Computed values

When ordered Hf₀.₅Zr₀.₅O₂ (Pc) (-0.5% isotropic strain within the (001) plane) is calculated with DFT-PBEsol, the lattice constant a is 5.007 Å, the lattice constant b is 5.211 Å, the lattice constant c is 5.070 Å, the density is 8.377 g/cm³, the mean distance to the nearest neighbour is 2.060 Å and the shortest distance from O to its first shell of neighbours is 2.025 Å.
We ran DFT-PBE on HgCdC2O6 (R-3) and found that its lattice constant a is 5.067 Å, its lattice constant c is 16.89 Å, its density is 5.745 g/cm³, its mean distance to the nearest neighbour is 1.515 Å, its shortest distance from Hg to its first shell of neighbours is 2.420 Å and its longest distance from Hg to its first shell of neighbours is 2.420 Å.
When ordered Sc₀.₅In₀.₅N (R3̄m) is calculated with DFT-PBE, the lattice constant a is 3.286 Å, the lattice constant c is 15.77 Å, the density is 6.346 g/cm³, the mean distance to the nearest neighbour is 2.288 Å, the shortest distance from In to its first shell of neighbours is 2.348 Å and the longest distance from In to its first shell of neighbours is 2.348 Å.
We ran DFT-PBEsol on yttrium hexaboride (YB₆) (Pm3̄m) and found that its lattice constant a is 4.076 Å, its density is 3.772 g/cm³ and its mean distance to the nearest neighbour is 1.816 Å. Experiment gives it a = 4.1 Å (cubic) and a density of 3.67 g/cm³ (CaB6 type).